First-principles data

[LDA] Cu2SnTe3 (space group Cm): density of states within about 0.4 eV of the Fermi level = 0.225 states/eV per atom
[HSE] Mg6Ag5Sn (space group Immm, No. 71), As substitutional on Sn, site fraction 1/4: density of states within about 0.4 eV of the Fermi level = 0.242 states/eV per atom
[LDA] rocksalt scandium phosphide, S substitutional on P, site fraction 1/27: density of states within about 0.4 eV of the Fermi level = 0.149 states/eV per atom
[r²SCAN-L] Ta4VNi (space group Amm2): density of states within about 0.4 eV of the Fermi level = 1.107 states/eV per atom
[HSE] Ru3CuAl4 (space group Pmmm), Ga substituting for Al (next to 6 Al and 8 Ru), 1 in 16: density of states within about 0.4 eV of the Fermi level = 0.180 states/eV per atom
[r²SCAN] Mn3Co4Pt (space group P4mm), neutral Pt vacancy, 32-atom cell: density of states within about 0.4 eV of the Fermi level = 0.838 states/eV per atom, spin polarisation near the Fermi level = -22.03 %, net spin moment of the cell = 69.75 μB, largest spin moment on one atom = 3.327 μB
[rVV10] Zr2TaSe5Te (space group P1, No. 1), neutral native Ta interstitial, 36-atom supercell: density of states within about 0.4 eV of the Fermi level = 0.458 states/eV per atom
[HSE] YSi3 (space group I4/mmm, No. 139), Ca substitutional on Y (17-fold site), site fraction 1/8: density of states within about 0.4 eV of the Fermi level = 0.278 states/eV per atom
[LDA+U] skutterudite PrRu4As12: density of states within about 0.4 eV of the Fermi level = 0.499 states/eV per atom, spin polarisation near the Fermi level = -42.67 %, largest spin moment on one atom = 0.064 μB
[WC] LaFe2Ga9 (space group P6/mmm, No. 191), neutral native Ga interstitial, 24-atom supercell: density of states within about 0.4 eV of the Fermi level = 0.354 states/eV per atom
[r²SCAN+D3(BJ)-ATM] Ti3Si2 (space group P4/mbm, No. 127), neutral O in an interstitial position, 30-atom supercell: density of states within about 0.4 eV of the Fermi level = 0.566 states/eV per atom
[r²SCAN] Sc4BiS2 (space group P21/m, No. 11), neutral Sc monovacancy (4-fold site), 28-atom supercell: density of states within about 0.4 eV of the Fermi level = 0.559 states/eV per atom